DFT results

Formula	Space group	Case	Method	Result
Mn3Zr2Ge	P6_3/mmc	double counting: following, kelvin: 600	r²SCAN+DMFT at 600 K	magnetic ions' share of the states at the poorer edge of the gap by DMFT, taken as 0 if there is no gap or a wide band sets it 0.00 %
NiZn3Te5	P2_1	-	r²SCAN+rVV10	formation energy -0.37 eV per atom
SnNa2Te2S (1 1 0)	Cmc2_1	-	r²SCAN+rVV10	surface energy 0.24 J/m²
ErMg2ScO5	P-1	no spin	r²SCAN+U	formation energy -3.54 eV per atom
Pd7Mn	Fm-3m	-	DFT (r2SCAN)	bulk modulus 175 GPa
TiCo3B2	R-3m	-	DFT (r2SCAN)	formation energy -0.43 eV per atom
WNi2O5	P2_1/c	-	r²SCAN+U	density 7.53 g/cm³; energy above competing phases 84 meV/atom
TaSc2S5	P-3	-	r²SCAN+rVV10	density 4.35 g/cm³; energy above competing phases 75 meV/atom; cohesive energy 5.78 eV/atom; states at Fermi level 0.38 per eV per atom
Ca4SrO5	I4/m	-	AFQMC on cohesion (with the RPA's size correction)	cohesive energy by AFQMC 5.43 eV per atom; share of the cohesive energy that comes from correlation 34 %
Pd3Nd2Sb4	Pnma	-	r²SCAN+rVV10	formation energy -0.86 eV per atom
Ni3HfH	Pm-3m	-	DFT (r2SCAN)	density 11.09 g/cm³; energy above competing phases 180 meV/atom; cohesive energy 4.76 eV/atom; states at Fermi level 0.94 per eV per atom
TiGeMoO6	Cmmm	-	r²SCAN+U	largest atomic moment 1.07 μB; magnetisation 0.00 T; lead of parallel spins over the best other order -82 meV per magnetic atom
NbNF2	P2_1/c	-	r²SCAN+rVV10	calculated least direct gap 1.89 eV
Be2Ni	P4/mmm	-	DFT (r2SCAN)	bulk modulus 169 GPa
NiFeHTeO6	P21	-	r²SCAN+U	density 5.70 g/cm³; energy above competing phases 14 meV/atom
ScYO3	R-3	-	DFT (r2SCAN)	shear modulus 73 GPa; Young's modulus 191 GPa